Computed values

LDA predicts that Al₃Cu₃Se₄S₂ (Cm, no. 8) has an E_form of -0.63 eV atom⁻¹.
LDA gives SrPbCu2Sb2 (P-3m1) (remark: doubtful: it includes the strain energy of another functional's geometry) an E_form of -0.30 eV atom⁻¹.
PBEsol predicts that NiSiO₃ (nickel metasilicate) (R3c, no. 161) has an E_form of -1.81 eV atom⁻¹.
r2SCAN+D3(BJ)-ATM predicts that CsK2Ag3Sb2 (R-3m) (remark: doubtful: it includes the strain energy of another functional's geometry) has an E_form of -0.44 eV atom⁻¹.
r2SCAN gives RbCd4P2As (R-3m) an E_form of -0.32 eV atom⁻¹.
PBEsol predicts that AgAlSe₂ (silver aluminium diselenide) (Pmn2₁, no. 31) has an E_form of -0.48 eV atom⁻¹.
PBEsol+D3 gives Ba₄O₃F₂ (C2/m, no. 12) an E_form of -3.25 eV atom⁻¹.
LDA predicts that PtNb (P4/mmm, no. 123) has an E_form of -0.70 eV atom⁻¹.
HSE06 predicts that ZrTiGe2O8 (C222) (remark: doubtful: it includes the strain energy of another functional's geometry) has an E_form of -2.51 eV atom⁻¹.
PET-MAD-S 1.6 (machine-learned potential) gives SiSSe (Cc, no. 9) an E_form of -0.63 eV atom⁻¹.
SevenNet-l3i5 (machine-learned potential) gives TlK₂RbI₄ (P2/m, no. 10) an E_form of -1.39 eV atom⁻¹.
optB86b-vdW gives AlAu₄Ti (Cmmm, no. 65) (remark: doubtful: it includes the strain energy of another functional's geometry) an E_form of -0.43 eV atom⁻¹.
PBEsol gives ordered Cd₀.₄Zn₀.₆O (Cm, no. 8) an E_form of -1.27 eV atom⁻¹.
r2SCAN-L gives InCu₂Ca (Fm3̄m, no. 225) an E_form of -0.14 eV atom⁻¹.
r2SCAN+rVV10 gives NiC₂N₂S₂ (P1̄, no. 2) an E_form of 0.05 eV atom⁻¹. In experiments on NiC2N2S2 (C2/m), the formation enthalpy is 22.8 kcal/mol (298 K).
r2SCAN gives YPd₂B₂C (yttrium palladium borocarbide) (I4/mmm, no. 139) an E_form of -0.58 eV atom⁻¹.
LDA gives A15 V3Au (Pm-3n) an E_form of -0.09 eV atom⁻¹.
SCAN+rVV10 predicts that AgCs₂Cl (Cmcm, no. 63) (remark: doubtful: it includes the strain energy of another functional's geometry) has an E_form of -1.10 eV atom⁻¹.
PET-OMAD-S (machine-learned potential) predicts that In2B2NSb3 (P3m1) has an E_form of 0.31 eV atom⁻¹.
LDA predicts that Tl₃TeBr (C2/m, no. 12) (remark: doubtful: it includes the strain energy of another functional's geometry) has an E_form of -0.43 eV atom⁻¹.
SCAN+rVV10 predicts that HgRbCsGeSe₄ (I222, no. 23) has an E_form of -0.80 eV atom⁻¹.
SevenNet-0 (machine-learned potential) gives Mo₂NbCN₂ (Amm2, no. 38) an E_form of -0.46 eV atom⁻¹.
LDA gives Pt₃Mo (Pmmm, no. 47) (remark: doubtful: it includes the strain energy of another functional's geometry) an E_form of -0.28 eV atom⁻¹.
r2SCAN+rVV10 predicts that Al₄MnTi₃Y₂C₂ (Fmmm, no. 69) (remark: not the ground state) has an E_form of -0.44 eV atom⁻¹.
LDA+SOC predicts that IrLaBa (P3m1, no. 156) (remark: doubtful: it includes the strain energy of another functional's geometry) has an E_form of -0.31 eV atom⁻¹.
MS2 gives YPt₂B₂C (yttrium platinum borocarbide) (I4/mmm, no. 139) an E_form of -0.62 eV atom⁻¹.
AM05 gives CdCa₄SrSe₆ (C2/m, no. 12) (remark: doubtful: it includes the strain energy of another functional's geometry) an E_form of -1.72 eV atom⁻¹.
optB88-vdW predicts that Al₂CuBa₂ (R3̄m, no. 166) has an E_form of -0.25 eV atom⁻¹.
PBEsol gives CrB-type YSi (Cmcm) an E_form of -0.93 eV atom⁻¹. Experimentally, it has a formation enthalpy of -135 kJ/mol (298 K).
PBEsol+D3(BJ) predicts that CdRb₂Cs₂P₂ (R3̄m, no. 166) (remark: doubtful: it includes the strain energy of another functional's geometry) has an E_form of -0.32 eV atom⁻¹.
optB88-vdW predicts that Ir₂TiSc (Cmmm, no. 65) has an E_form of -0.98 eV atom⁻¹.
MACE-MPA-0 (machine-learned potential) predicts that GaZnCoPt (F4̄3m, no. 216) (remark: not the ground state) has an E_form of -0.36 eV atom⁻¹.